According to DFT-PBE, La2RuVO6 (P4/mmm) (pressure: 5 GPa) has a volume change of -2.528 %.
According to DFT-PBE, BaAl2ZrO6 (R32) (pressure: 2 GPa) has a volume change of -1.255 %.
At the DFT-PBEsol level, Nb3V2N5 (R-3m) (at 6 GPa) shows a volume change of -1.731 %.
At the DFT-PBE level, Zr2Fe2AsI (R3m) (at 2.5 GPa) shows a volume change of -1.764 %.
According to DFT-PBEsol, ZnZrH6 (R-3m) (pressure: 20 GPa) has a volume change of -13.28 %.
At the DFT-PBE level, Pb2ZnS2Te (I4mm) (at 3 GPa) shows a volume change of -6.609 %.
According to PBE+D3(BJ), Mg3H4Se5 (P-3m1) (pressure: 4 GPa) has a volume change of -10.15 %.
At the DFT-PBEsol level, ordered ZnSe0.5Te0.5 (P3m1) (pressure: 6 GPa) shows a volume change of -8.400 %.
At the DFT-PBEsol level, TaCo3 (R-3m) (pressure: 15 GPa) shows a volume change of -4.780 %.
At the rev-vdW-DF2 level, SrSnS3 (R3m) (pressure: 3 GPa) shows a volume change of -4.902 %.
At the DFT (r2SCAN) level, Ca3H2I4 (I4/mmm) (pressure: 3 GPa) shows a volume change of -13.76 %.
According to DFT-PBEsol, In4Cl3Br (P4/mmm) (at 3 GPa) has a volume change of -7.938 %.
According to DFT-PBE, MgZn2O3 (P3m1) (at 6 GPa) has a volume change of -4.226 %.
At the DFT-PBEsol level, Ge2ZrTiO6 (I4mm) (at 5 GPa) shows a volume change of -6.141 %.
At the DFT-PBEsol level, D022 TiAl3 (I4/mmm) (at 4.5 GPa) shows a volume change of -3.675 %.
At the DFT-PBE level, Ti2CO2 (I-4m2) (at 8 GPa) shows a volume change of -17.14 %.